MgV2Rh3 (P4/mmm, tetragonal) was studied in HSE06, where its bulk modulus K equals 162 GPa.
SnHg3S4 (P-43m) was studied in PBEsol, where its bulk modulus K equals 53 GPa.
ordered Mg0.75Zn0.25Se (P-43m, cubic) was studied in PET-OMat-S (machine-learned potential), where its bulk modulus K equals 47 GPa.
Within PET-MAD-S 1.6 (machine-learned potential), Y4Au3Zn (P4/mmm, tetragonal) is found to have a bulk modulus K of 76 GPa.
Within PBEsol, Mn3FeAg2Al6 (I4mm, tetragonal) is found to have a bulk modulus K of 132 GPa.
Ba2CrSbSO5 (I4mm, tetragonal) was studied in SevenNet-0 (machine-learned potential), where its bulk modulus K equals 114 GPa.
Ba3As2Sb (P-62m, hexagonal) was studied in PET-OMAD-S+D3(BJ) (machine-learned potential), where its bulk modulus K equals 36 GPa.
HfTaInAl (P4mm, tetragonal) was studied in HSE06, where its bulk modulus K equals 131 GPa.
Within PET-OMAD-S+D3(BJ) (machine-learned potential), Al2SSe2 (Cc, monoclinic) is found to have a bulk modulus K of 39 GPa.
Within PBEsol, ZrAgAl (I4mm, tetragonal) is found to have a bulk modulus K of 116 GPa.
AlPtNiZn (I-4m2, tetragonal) was studied in PET-OMat-S (machine-learned potential), where its bulk modulus K equals 169 GPa.
Within PBEsol, NbNiGe (F-43m) is found to have a bulk modulus K of 181 GPa.